Calculated properties

monoclinic HfO2 [P21/c], C on O's site next to Nb on Hf's site, charge +2, spin 1/2, on the O site with 3 Hf at a mean 2.08 Å, about C1 symmetry, nucleus: Nb with 6 O at 1.99 to 2.19 Å and 1 C at 2.02 Å, part of the defect, 2.02 Å from the atom with the most spin | PBEsol on HSE06 geometries (remark: not checked against measurements) | C$_Q$(⁹³Nb): 122 MHz
monoclinic zirconium oxide [P2$_1$/c], magnesium–niobium defect pair (Mg$_{Zr}$–Nb$_{Zr}$), charge -2, spin 1/2, about C1 symmetry, nucleus: Nb with 7 O at 1.99 to 2.28 Å, part of the defect and with the most spin | DD-PBE0 on HSE06 geometries (remark: not checked against measurements) | C$_Q$(⁹³Nb): 125 MHz
rutile SnO2 [P42/mnm], Nb on Sn's site next to Zn on Sn's site, charge +1, spin 1, about C1 symmetry, nucleus: Nb with 6 O at 1.83 to 2.10 Å, part of the defect, 4.89 Å from the atom with the most spin | DD-PBE0 on HSE06 geometries (remark: not checked against measurements; the sign means little, as η is near 1) | C$_Q$(⁹³Nb): -42.5 MHz